First-principles data

| Crystal | System | Method | d(O_ads–Ti_surf), shortest [angstrom] | Δz of the precursor's Mo from the undisturbed layer's top heavy atom, positive above it [angstrom] | net Bader charge of the adsorbed molecule [e] |
|---|---|---|---|---|---|
| bare TiN(100) | Mo(CO)6 adsorbed on a full inhibitor layer of ethanethiol (bound by EtSH → C2H5S* + ½ H2; 5.0 per nm²), less one molecule per cell,, 1.78 nm² cell | r2SCAN+rVV10 | 2.30 | 0.0 | -0.19 |